Q: What does r2SCAN+rVV10 give for K₄ZnSb₂(112̄0) in R3̄m (14.8 Å film)?
A: The VBM depth below vacuum is 3.13 eV.

Task: estimate the DFT-r2SCAN result for YMn₂Ga₄ in I4/mmm.
Answer: ΔHf -0.39 eV atom⁻¹